Calculated properties

compound, symmetry, system, lab value, method, remark, γ_surf [J/m2]
TlSe-type InGaTe2 (100), -, film thickness 8.3 Å, -, LDA, doubtful: it includes the strain energy of another functional's geometry, 0.3
LiPoO2Br (001), P21/m, film thickness 21.5 Å, -, SG4, doubtful: it includes the strain energy of another functional's geometry, 0.7
TiNi2Cu intermetallic, Pmmn, "(001)-oriented surface, film thickness 13.1 Å", -, MACE-MPA-0 (machine-learned potential), -, 2.0
Co2PtNi2, I4/mmm, "(110) surface, 7.3 Å film", -, r2SCAN+rVV10, doubtful: it includes the strain energy of another functional's geometry, 2.6
Mg2Cd2HgTe5 (magnesium cadmium mercury telluride), Imm2, "(100)-oriented surface, film thickness 9.2 Å", -, PET-MAD-S 1.6 (machine-learned potential), -, 0.3
NaPbIrH6 (sodium lead iridium hydride), F-43m, "(110)-oriented surface, film thickness 5.2 Å", -, HSE06, -, 0.2
bcc Fe (110), Im-3m, film thickness 5.9 Å, "Fe (α (bcc), Im-3m): mean surface energy 2.2 J/m²", PBEsol+SOC, -, 2.9
EuHgPb intermetallic, P63mc, "(10-10)-oriented surface, film thickness 17.2 Å", -, HSEsol, doubtful: it includes the strain energy of another functional's geometry, 0.9